Calculated properties

When the reaction Hf(OtBu)4 → C16H35HfO4* + H* (by C-H scission; Hf(OtBu)4 = tetrakis(tert-butoxo)hafnium) at a full inhibitor layer of pyridine (bound by pyridine → pyridine*; 2.5 per nm²), less one molecule per cell, on clean Ru(0001) surface (1.57 nm² periodic slab model) is calculated with r2SCAN+rVV10, the Bader charge of the reacting Ru atom at the transition state is 0.08 e, the Bader charge of the reacting C atom at the transition state is -0.17 e and the Bader charge of the reacting H atom at the transition state is -0.04 e.